| Formula | Space group | Case | Functional | Remark | Result | experiment |
|---|---|---|---|---|---|---|
| Sr4LaMn5O13 | Pm | - | DFT (r2SCAN) | - | largest spin moment on one atom 3.720 μB | - |
| IrCu2Ni | P3m1 | - | MACE-MPA-0 (machine-learned potential) | - | elastic constant C44 57.84 GPa; Poisson's ratio (Hill average) 0.335; longitudinal speed of sound in a polycrystal 4.826 km/s; transverse speed of sound in a polycrystal 2.407 km/s; elastic Debye temperature 345.8 K | - |
| Fe2Ni | Fm-3m | - | DFT (r2SCAN) | - | net magnetic moment 2.3 μB per atom | - |
| La2BiSb3 | Aem2 | ε_biax = -1% in the (001) plane | PET-MAD-S 1.6 (machine-learned potential) | - | volume 31 Å³ per atom | - |
| Ga3V3As8 | P-6 | - | SevenNet-0 (machine-learned potential) | - | bulk modulus 19 GPa | - |
| ZnAl2SiO6 | P4/mmm | - | DFT (PBEsol) | - | density of states within about 0.2 eV of the Fermi level 0.144 states/eV per atom | - |
| α-quartz SiO2 | P3221 | - | DFT (PBEsol) | - | formation energy -2.9 eV per atom | formation enthalpy = -910.7 kJ/mol (alpha quartz, single crystal, 298.15 K) |
| Mo2SSe3 | - | 2D form, -1% in-plane uniaxial strain perpendicular to the shortest lattice vector | DFT (PBE) | doubtful | electron affinity 3.8 eV | - |
| Sc2AlN3 | I4/mmm | - | DFT (PBEsol) | - | formation energy -1.7 eV per atom | - |
| hcp Ti | - | - | AM05 | - | bulk modulus 119 GPa | bulk modulus = 110 GPa (polycrystal, 99.0% Ti, annealed bar) |
| SiGe3 | P3m1 | - | PET-MAD-S 1.6 (machine-learned potential) | without LO-TO splitting | highest zone-center phonon frequency 398 cm⁻¹ | - |
| NbW6MoPt4 | Pm | +1% biaxial strain in the (010) plane | SevenNet-l3i5 (machine-learned potential) | - | energy relative to the unstrained cell 3.461 meV/atom; mean in-plane stress, positive in tension 3.354 GPa | - |